compound & system & theory & remark & result \\
\hline
InGaZnO$_4$ (amorphous, low density, 5.24 g/cm³) & Ga atom (bonded to 4 O; 3.43 Å from the defect) at interstitial H (charge +1; as a hydroxyl; nearest metals Zn at 2.5 Å, In at 2.7 Å, Ga at 3.2 Å, Ga at 3.4 Å and Zn at 3.5 Å) & DFT-r2SCAN & such values missed their lab check; a learned potential made the glass & C_Q (e²qQ/h) of ⁷¹Ga 18.9 MHz; electric field gradient asymmetry parameter 0.69 \\
amorphous Ga$_2$O$_3$ (a-Ga$_2$O$_3$) & Ga atom (bonded to 4 O; 2.77 Å from the defect) at interstitial H (charge +1; as a hydroxyl; nearest metals Ga at 2.3 Å, Ga at 2.3 Å, Ga at 2.8 Å, Ga at 2.8 Å and Ga at 3.2 Å) & HSE06 on r2SCAN geometries & such values missed their lab check; a learned potential made the glass & C_Q (e²qQ/h) of ⁷¹Ga 14.2 MHz \\